| compound | symmetry | theory | result |
|---|---|---|---|
| Ba3Pd6In5 | Immm | r2SCAN meta-GGA | ħω_p 3.56 eV; RMS Fermi velocity 4.78 ×10⁵ m/s; electrical resistivity times electron MFP 20.1 ×10⁻¹⁶ Ω m²; ω_p,min 3.14 eV; Drude plasma energy (maximum over directions) 4.11 eV; ρλ product along the best axis 15.2 ×10⁻¹⁶ Ω m² |
| Ca5MgIn6 | Immm | r2SCAN meta-GGA | ħω_p 4.31 eV; RMS Fermi velocity 7.42 ×10⁵ m/s; electrical resistivity times electron MFP 21.1 ×10⁻¹⁶ Ω m²; ω_p,min 3.44 eV; Drude plasma energy (maximum over directions) 4.71 eV; ρλ product along the best axis 17.6 ×10⁻¹⁶ Ω m² |
| Sr12Au6N | R-3 | r2SCAN meta-GGA | ħω_p 1.79 eV; RMS Fermi velocity 2.81 ×10⁵ m/s; electrical resistivity times electron MFP 45.9 ×10⁻¹⁶ Ω m²; ω_p,min 1.64 eV; Drude plasma energy (maximum over directions) 2.05 eV; ρλ product along the best axis 36.2 ×10⁻¹⁶ Ω m² |
| K2Cu5Te5 | Cmcm | r2SCAN+rVV10 | ħω_p 2.35 eV; RMS Fermi velocity 5.41 ×10⁵ m/s; electrical resistivity times electron MFP 49.0 ×10⁻¹⁶ Ω m²; ω_p,min 0.29 eV; Drude plasma energy (maximum over directions) 3.94 eV; ρλ product along the best axis 17.9 ×10⁻¹⁶ Ω m² |
| NiRh4Zn5 | P4/mmm | r2SCAN meta-GGA | ħω_p 5.79 eV; RMS Fermi velocity 6.38 ×10⁵ m/s; electrical resistivity times electron MFP 9.83 ×10⁻¹⁶ Ω m²; ω_p,min 4.47 eV; Drude plasma energy (maximum over directions) 6.35 eV; ρλ product along the best axis 7.99 ×10⁻¹⁶ Ω m² |
| Ti6Al2O | P-3m1 | r2SCAN meta-GGA | ħω_p 1.52 eV; RMS Fermi velocity 1.45 ×10⁵ m/s; electrical resistivity times electron MFP 35.1 ×10⁻¹⁶ Ω m²; ω_p,min 1.28 eV; Drude plasma energy (maximum over directions) 1.90 eV; ρλ product along the best axis 26.9 ×10⁻¹⁶ Ω m² |
| Co3Al | Fm-3m | r2SCAN meta-GGA | ħω_p 6.82 eV; RMS Fermi velocity 5.61 ×10⁵ m/s; electrical resistivity times electron MFP 8.64 ×10⁻¹⁶ Ω m²; spin polarization of the current 85 % |
| SrCaAu | I4mm | r2SCAN meta-GGA | ħω_p 4.57 eV; RMS Fermi velocity 5.94 ×10⁵ m/s; electrical resistivity times electron MFP 15.5 ×10⁻¹⁶ Ω m²; ω_p,min 4.48 eV; Drude plasma energy (maximum over directions) 4.62 eV; ρλ product along the best axis 14.8 ×10⁻¹⁶ Ω m² |
| NiPd2AuAl4 | R-3m | r2SCAN meta-GGA | ħω_p 7.37 eV; RMS Fermi velocity 10.4 ×10⁵ m/s; electrical resistivity times electron MFP 9.58 ×10⁻¹⁶ Ω m²; ω_p,min 7.10 eV; Drude plasma energy (maximum over directions) 7.49 eV; ρλ product along the best axis 9.29 ×10⁻¹⁶ Ω m² |
| BaRh2Al3 | Cmcm | r2SCAN meta-GGA | ħω_p 3.11 eV; RMS Fermi velocity 3.98 ×10⁵ m/s; electrical resistivity times electron MFP 21.8 ×10⁻¹⁶ Ω m²; ω_p,min 2.84 eV; Drude plasma energy (maximum over directions) 3.26 eV; ρλ product along the best axis 20.0 ×10⁻¹⁶ Ω m² |
| Sc6Ge2PSe3 | C2/m | r2SCAN meta-GGA | ħω_p 3.14 eV; RMS Fermi velocity 6.11 ×10⁵ m/s; electrical resistivity times electron MFP 31.6 ×10⁻¹⁶ Ω m²; ω_p,min 2.74 eV; Drude plasma energy (maximum over directions) 3.44 eV; ρλ product along the best axis 27.0 ×10⁻¹⁶ Ω m² |
| Sr2Ag12Ga5 | R-3m | r2SCAN meta-GGA | ħω_p 3.98 eV; RMS Fermi velocity 6.51 ×10⁵ m/s; electrical resistivity times electron MFP 21.8 ×10⁻¹⁶ Ω m²; ω_p,min 3.85 eV; Drude plasma energy (maximum over directions) 4.24 eV; ρλ product along the best axis 20.2 ×10⁻¹⁶ Ω m² |
| Eu2ZnVO2S2 | P3m1 | r2SCAN meta-GGA | ħω_p 0.53 eV; RMS Fermi velocity 0.80 ×10⁵ m/s; electrical resistivity times electron MFP 176 ×10⁻¹⁶ Ω m²; ω_p,min 0.00 eV; Drude plasma energy (maximum over directions) 0.65 eV; ρλ product along the best axis 117 ×10⁻¹⁶ Ω m² |
| Hf5Ni2Ir | I4/mcm | r2SCAN meta-GGA | ħω_p 2.05 eV; RMS Fermi velocity 1.80 ×10⁵ m/s; electrical resistivity times electron MFP 23.0 ×10⁻¹⁶ Ω m²; ω_p,min 1.55 eV; Drude plasma energy (maximum over directions) 2.26 eV; ρλ product along the best axis 19.5 ×10⁻¹⁶ Ω m² |
| Sc3Ni3In | Cmcm | r2SCAN meta-GGA | ħω_p 3.16 eV; RMS Fermi velocity 3.25 ×10⁵ m/s; electrical resistivity times electron MFP 17.4 ×10⁻¹⁶ Ω m²; ω_p,min 2.09 eV; Drude plasma energy (maximum over directions) 4.32 eV; ρλ product along the best axis 9.65 ×10⁻¹⁶ Ω m² |
| TiNb6Mo | Cmmm | r2SCAN meta-GGA | ħω_p 5.49 eV; RMS Fermi velocity 4.19 ×10⁵ m/s; electrical resistivity times electron MFP 7.60 ×10⁻¹⁶ Ω m²; ω_p,min 4.92 eV; Drude plasma energy (maximum over directions) 6.38 eV; ρλ product along the best axis 5.39 ×10⁻¹⁶ Ω m² |
| MgFeRh4Al2 | P4/mmm | r2SCAN meta-GGA | ħω_p 4.27 eV; RMS Fermi velocity 7.74 ×10⁵ m/s; electrical resistivity times electron MFP 22.7 ×10⁻¹⁶ Ω m²; ω_p,min 3.83 eV; Drude plasma energy (maximum over directions) 4.47 eV; ρλ product along the best axis 20.7 ×10⁻¹⁶ Ω m² |
| Fe3Sn2 | Pnma | r2SCAN meta-GGA | ħω_p 3.72 eV; RMS Fermi velocity 4.38 ×10⁵ m/s; electrical resistivity times electron MFP 20.7 ×10⁻¹⁶ Ω m²; ω_p,min 3.47 eV; Drude plasma energy (maximum over directions) 4.03 eV; ρλ product along the best axis 19.5 ×10⁻¹⁶ Ω m² |
| Y2NiSb | Amm2 | r2SCAN meta-GGA | ħω_p 2.83 eV; RMS Fermi velocity 3.72 ×10⁵ m/s; electrical resistivity times electron MFP 24.3 ×10⁻¹⁶ Ω m²; ω_p,min 2.04 eV; Drude plasma energy (maximum over directions) 3.63 eV; ρλ product along the best axis 15.2 ×10⁻¹⁶ Ω m² |
| SrLa3Y2Te6 | C2/m | r2SCAN+rVV10 | ħω_p 3.74 eV; RMS Fermi velocity 5.44 ×10⁵ m/s; electrical resistivity times electron MFP 20.6 ×10⁻¹⁶ Ω m²; ω_p,min 3.28 eV; Drude plasma energy (maximum over directions) 4.00 eV; ρλ product along the best axis 18.4 ×10⁻¹⁶ Ω m² |
| La2CoIr4As3 | P-4m2 | r2SCAN meta-GGA | ħω_p 2.42 eV; RMS Fermi velocity 2.95 ×10⁵ m/s; electrical resistivity times electron MFP 29.0 ×10⁻¹⁶ Ω m²; ω_p,min 1.37 eV; Drude plasma energy (maximum over directions) 2.80 eV; ρλ product along the best axis 22.4 ×10⁻¹⁶ Ω m² |
| Sr2In3Bi3 | Pmmm | r2SCAN+rVV10 | ħω_p 5.15 eV; RMS Fermi velocity 8.87 ×10⁵ m/s; electrical resistivity times electron MFP 17.6 ×10⁻¹⁶ Ω m²; ω_p,min 3.87 eV; Drude plasma energy (maximum over directions) 5.75 eV; ρλ product along the best axis 15.0 ×10⁻¹⁶ Ω m² |
| Th3P4-type La3Se4 | - | r2SCAN+rVV10 | ħω_p 2.06 eV; RMS Fermi velocity 2.04 ×10⁵ m/s; electrical resistivity times electron MFP 25.4 ×10⁻¹⁶ Ω m² |
| Gd3Mn2C6 | P63/m | r2SCAN meta-GGA | ħω_p 2.30 eV; RMS Fermi velocity 3.52 ×10⁵ m/s; electrical resistivity times electron MFP 35.2 ×10⁻¹⁶ Ω m²; ω_p,min 1.86 eV; Drude plasma energy (maximum over directions) 2.49 eV; ρλ product along the best axis 30.5 ×10⁻¹⁶ Ω m² |
| W8Ru | I4/mmm | r2SCAN meta-GGA | ħω_p 5.59 eV; RMS Fermi velocity 5.20 ×10⁵ m/s; electrical resistivity times electron MFP 8.83 ×10⁻¹⁶ Ω m²; ω_p,min 5.31 eV; Drude plasma energy (maximum over directions) 6.13 eV; ρλ product along the best axis 7.35 ×10⁻¹⁶ Ω m² |
| CaMg5Ag2 | Immm | r2SCAN meta-GGA | ħω_p 6.19 eV; RMS Fermi velocity 8.93 ×10⁵ m/s; electrical resistivity times electron MFP 12.0 ×10⁻¹⁶ Ω m²; ω_p,min 5.88 eV; Drude plasma energy (maximum over directions) 6.45 eV; ρλ product along the best axis 11.1 ×10⁻¹⁶ Ω m² |
| Zr6RhP2 | P-62m | r2SCAN meta-GGA | ħω_p 3.18 eV; RMS Fermi velocity 2.79 ×10⁵ m/s; electrical resistivity times electron MFP 14.6 ×10⁻¹⁶ Ω m²; ω_p,min 2.54 eV; Drude plasma energy (maximum over directions) 4.18 eV; ρλ product along the best axis 9.10 ×10⁻¹⁶ Ω m² |
| Co3Rh | Pmm2 | r2SCAN meta-GGA | ħω_p 5.42 eV; RMS Fermi velocity 4.54 ×10⁵ m/s; electrical resistivity times electron MFP 9.27 ×10⁻¹⁶ Ω m²; ω_p,min 5.21 eV; Drude plasma energy (maximum over directions) 5.75 eV; ρλ product along the best axis 7.48 ×10⁻¹⁶ Ω m² |
| Sc2NiIr | Fm-3m | r2SCAN meta-GGA | ħω_p 5.72 eV; RMS Fermi velocity 6.14 ×10⁵ m/s; electrical resistivity times electron MFP 9.54 ×10⁻¹⁶ Ω m² |
| Ta3Nb2Mo | P21/m | r2SCAN meta-GGA | ħω_p 4.86 eV; RMS Fermi velocity 3.97 ×10⁵ m/s; electrical resistivity times electron MFP 9.04 ×10⁻¹⁶ Ω m²; ω_p,min 4.63 eV; Drude plasma energy (maximum over directions) 5.24 eV; ρλ product along the best axis 8.11 ×10⁻¹⁶ Ω m² |
| TaFeB4 | P6/mmm | r2SCAN meta-GGA | ħω_p 2.66 eV; RMS Fermi velocity 3.44 ×10⁵ m/s; electrical resistivity times electron MFP 26.2 ×10⁻¹⁶ Ω m²; ω_p,min 2.63 eV; Drude plasma energy (maximum over directions) 2.71 eV; ρλ product along the best axis 25.5 ×10⁻¹⁶ Ω m² |
| Sr2Rh4Bi3 | Cmce | r2SCAN meta-GGA | ħω_p 2.74 eV; RMS Fermi velocity 3.13 ×10⁵ m/s; electrical resistivity times electron MFP 22.3 ×10⁻¹⁶ Ω m²; ω_p,min 2.41 eV; Drude plasma energy (maximum over directions) 3.25 eV; ρλ product along the best axis 16.1 ×10⁻¹⁶ Ω m² |